Computed values

compound  space group  case  functional  remark  γ_surf [J m⁻²]  observed
AlFeGe  P4/nmm  (001)-oriented surface, thickness t = 10.9 Å  HISS  doubtful: it includes the strain energy of another functional's geometry  1.54  -
Bi2MgO4  C2/m  (010)-oriented surface, thickness t = 8.4 Å  DFT-HSE06  -  0.78  -
Ba5CaMg4  P4/mmm  (101) surface, 12.7 Å film  r²SCAN+SOC  doubtful: it includes the strain energy of another functional's geometry  0.49  -
ZnTe  P42/mnm  (100)-oriented surface, thickness t = 11.1 Å  bond-order (force field)  -  0.47  ZnTe (F-43m): surface energy 0.56 J/m² ((110) face, fracture energy, fracture experiments)